tetragonal Hf5Hg in P4/mmm by MACE-MPA-0 (machine-learned potential) -> softest optical mode frequency at q = 0 (negative if unstable) 47.29 cm-1
orthorhombic Sc2ZnAl3 in Pmm2 by DFT (PBEsol) -> softest optical mode frequency at q = 0 (negative if unstable) 97.56 cm-1
tetragonal MgIr4Zn2Ga in P4/mmm by MACE-MPA-0 (machine-learned potential) -> softest optical mode frequency at q = 0 (negative if unstable) 60.18 cm-1
cubic MgPtPdSn in F-43m by hybrid DFT (HSE06) -> softest optical mode frequency at q = 0 (negative if unstable) 82.96 cm-1
Hg5SSeTe3 in R3m, +1% uniaxial strain along [0001] by DFT (PBEsol) -> softest optical mode frequency at q = 0 (negative if unstable) 14.97 cm-1
tetragonal NiAuIn4 in P4/mmm by DFT-LDA -> softest optical mode frequency at q = 0 (negative if unstable) 80.75 cm-1
SrNiSeO6 in P312, at 6 GPa by DFT-LDA -> softest optical mode frequency at q = 0 (negative if unstable) 147.4 cm-1
tetragonal Mg5STe4 in I-4m2 by MACE-MPA-0 (machine-learned potential) -> softest optical mode frequency at q = 0 (negative if unstable) 39.40 cm-1
hexagonal HfPdGa in P-6m2 by hybrid DFT (HSE06) -> softest optical mode frequency at q = 0 (negative if unstable) 94.48 cm-1
NaAg3HfSe4 in P-43m by DFT (r2SCAN) -> softest optical mode frequency at q = 0 (negative if unstable) 31.87 cm-1, mean clamped-ion dielectric constant 5.085, zero-frequency electronic refractive index (directional average) 2.255, refractive index difference n_e − n_o 0.000
zinc-blende CdTe in F-43m, +2% biaxial strain in the (110) plane by DFT (r2SCAN) -> softest optical mode frequency at q = 0 (negative if unstable) 128.2 cm-1, isotropic average of the lattice thermal conductivity tensor at 300 K 5.875 W m-1 K-1, Tr(κ_L)/3 at 300 K with zero isotopic mass variance 5.978 W m-1 K-1; vs experiment: unstrained CdTe (sphalerite, F-43m): thermal conductivity 5.85 W/(m K) (300 K)
tetragonal CaCuTeF in P4/nmm by DFT (r2SCAN) -> softest optical mode frequency at q = 0 (negative if unstable) 34.91 cm-1